Simulation summary

VWC (space group Pmn21), -1.6% uniaxial strain along [100]
functional: GGA-PBEsol
average DOS within approximately ±0.2 eV of the Fermi level: 0.516 states/eV per atom
E(ε) − E(0): 3.905 meV per atom
applied uniaxial stress (σ > 0 for tension): -6.741 GPa

hexagonal Se1 Sn1 Te1 (space group P-6m2)
functional: LDA
average DOS within approximately ±0.2 eV of the Fermi level: 0.608 states/eV per atom

InGaNSb (space group R3m)
functional: SCAN
average DOS within approximately ±0.2 eV of the Fermi level: 0.202 states/eV per atom
average electron speed at the Fermi level: 4.441 10⁵ m/s

cubic Ag1 Co1 Mn1 Sn1 (space group F-43m), -0.8% uniaxial strain along [111]
functional: WC
average DOS within approximately ±0.2 eV of the Fermi level: 0.797 states/eV per atom
average electron speed at the Fermi level: 3.716 10⁵ m/s
spin polarization ratio near the Fermi energy: -37.66 %
largest on-site spin moment: 3.395 Bohr magnetons

rhombohedral Hg4 In1 Sr2 Tl1 (space group R-3m), -2.4% uniaxial strain along [0001]
functional: LDA
average DOS within approximately ±0.2 eV of the Fermi level: 0.469 states/eV per atom

1T-rhodium ditelluride (space group P-3m1), +2.4% biaxial strain in the (0001) plane
functional: GGA-PBEsol
average DOS within approximately ±0.2 eV of the Fermi level: 0.548 states/eV per atom
average electron speed at the Fermi level: 6.358 10⁵ m/s
E(ε) − E(0): 10.95 meV per atom
mean in-plane stress σ∥ (positive = tensile): 2.903 GPa

rhombohedral Cu3 Pd3 Sn2 (space group R3m), on the lattice of Co3Cu3Sn2
functional: GGA-PBEsol
average DOS within approximately ±0.2 eV of the Fermi level: 0.308 states/eV per atom

orthorhombic Pb1 Si3 Sn4 (space group Pmm2)
functional: GGA-PBE
remark: doubtful
average DOS within approximately ±0.2 eV of the Fermi level: 0.152 states/eV per atom

Lu1 S2 Se2 Ta1, 2D form, +0.5% biaxial strain in its plane
functional: WC
average DOS within approximately ±0.2 eV of the Fermi level: 0.130 states/eV per atom

IrMoO5 (space group Amm2), -1.6% biaxial strain in the (001) plane
functional: GGA-PBE
average DOS within approximately ±0.2 eV of the Fermi level: 0.289 states/eV per atom
E(ε) − E(0): 12.16 meV per atom
mean in-plane stress σ∥ (positive = tensile): -9.438 GPa

cubic Ge1 Mn1 Ni1 Ru1 (space group F-43m)
functional: GGA-PBEsol
average DOS within approximately ±0.2 eV of the Fermi level: 0.736 states/eV per atom
average electron speed at the Fermi level: 2.898 10⁵ m/s
spin polarization ratio near the Fermi energy: -33.14 %
largest on-site spin moment: 3.291 Bohr magnetons

trigonal Ag2 Au2 In1 (space group P3m1)
functional: WC
average DOS within approximately ±0.2 eV of the Fermi level: 0.292 states/eV per atom

InGa3N2As2 (space group Pm), +2.25% biaxial strain in the (001) plane
functional: GGA-PBE
average DOS within approximately ±0.2 eV of the Fermi level: 0.100 states/eV per atom

monoclinic Al2 Ni1 (space group P2_1/m), +1.12% shear strain between [100] and [010]
functional: GGA-PBE
average DOS within approximately ±0.2 eV of the Fermi level: 0.461 states/eV per atom
E(ε) − E(0): 0.072 meV per atom
shear stress: 0.222 GPa

tetragonal Al1 Pb2 (space group I4/mmm), on the lattice of Sn2Al
functional: GGA-PBE
average DOS within approximately ±0.2 eV of the Fermi level: 0.579 states/eV per atom

monoclinic Al4 Ni3 Pt1 (space group Pm), +1% uniaxial strain along [010]
functional: GGA-PBE
average DOS within approximately ±0.2 eV of the Fermi level: 0.366 states/eV per atom
E(ε) − E(0): 0.883 meV per atom
applied uniaxial stress (σ > 0 for tension): 2.086 GPa